Calculated properties

Calculations on F on C's site next to a vacancy of Si in 4H-SiC [P63mc] (4H polytype, charge -2, spin 1/2, on the hexagonal site of Si and the quasi-cubic site of C, about C1 symmetry) with r2SCAN on HSE06 geometries yield a total spin-up minus spin-down population of the C atoms of 0.95 electrons, a total spin-up minus spin-down population of the F atoms of 0.01 electrons and a total spin-up minus spin-down population of the Si atoms of 0.04 electrons.
With r2SCAN on HSE06 geometries, we obtain for a Sn_Si-C_O pair in low quartz (SiO2) (q = +1, S = 1/2, approximately C1 symmetry) (remark: this charge is never the stable one) a total spin-up minus spin-down population of the C atoms of 0.72 electrons, a total spin-up minus spin-down population of the O atoms of 0.21 electrons, a total spin-up minus spin-down population of the Si atoms of 0.04 electrons and a total spin-up minus spin-down population of the Sn atoms of 0.02 electrons.